r²SCAN gives CaSrGe in Pnma a ΔHf of -0.63 eV atom⁻¹. r2SCAN+rVV10 predicts that Ta7Hf2C8O2 in R-3m has a ρ of 13.25 g/cc, a decomposition energy ΔEd (compound minus competing phases) of 69 meV/atom, an E_coh per atom of 8.52 eV atom⁻¹ and a density of states at the Fermi level of 0.23 per eV per atom.